First-principles data

1. BaSrPd₄Sn₄ (space group #2): hybrid DFT (HSE06) E_f -0.8 eV atom⁻¹
2. InAl₃As₄ (space group #6): DFT (PBEsol) (remark: without LO-TO splitting) ω_max(Γ) 359 cm⁻¹